DFT results

InP (F-43m) with Zr replacing 3.12% of the In atoms (6.1×10²⁰ cm⁻³), neutral dopants in periodic images, cell of undoped host at r2SCAN+rVV10, -42m, no SOC by TASK on r²SCAN geometries (remark: not checked against measurements; another form is close in energy, and other methods may prefer it) -> atom-projected weight of Zr at the conduction band edge E_C 0.2 %, spin splitting at the bottom of the conduction band (E_minority − E_majority) 0.012 eV